Computed values

[DFT (r2SCAN)] Nb2MoN3 in P-6m2, +3% uniaxial strain along [1-100]: unit cell dimension a = 3.011 angstrom, length of lattice vector c = 16.55 angstrom, crystal density = 8.440 g/cm³, mean nearest-neighbor separation = 2.176 angstrom, d_min(Nb–first shell) = 2.198 angstrom, longest Nb bond length in the first coordination shell = 2.242 angstrom